PbS [#139] / r2SCAN+rVV10 shifted to the HSE06 gap / refractive index extrapolated to infinite wavelength: 3.19 / optical permittivity ε_opt: 10.2 / index of refraction at 589 nm: 4.02 / static electronic birefringence: 0.434 / birefringence at 589 nm: 0.827 / photon energy hν at the 1 per micron onset of direct absorption: 2.03 eV; vs lab value: PbS (Fm-3m): refractive index = 4.19 (at 6000 nm), electronic permittivity = 17 (298 K)
InSiSe [#166] / r2SCAN+rVV10 / In 5s PDOS per atom integrated over occupied states: 1.1 / mean energy of the filled indium 5s states measured from the valence band edge: -6.07 eV / In 5p PDOS per atom integrated over occupied states: 1.6 / Si 3p PDOS per atom integrated over occupied states: 2.8 / mean energy of the filled silicon 3p states measured from the valence band edge: -3.53 eV / Se 4p PDOS per atom integrated over occupied states: 4.5
Ba2Sb2Se5 [P21], 121Sb Mössbauer spectrum / r2SCAN+rVV10 / ⟨δ⟩ relative to InSb: -3.91 mm/s
MgPtZn11 [C2/m] / r²SCAN / Pt 5d PDOS per atom integrated over occupied states: 9.4 / occupied Pt 5d band center relative to the Fermi level: -4.03 eV / Zn 3d PDOS per atom integrated over occupied states: 10 / occupied Zn 3d band center relative to the Fermi level: -7.94 eV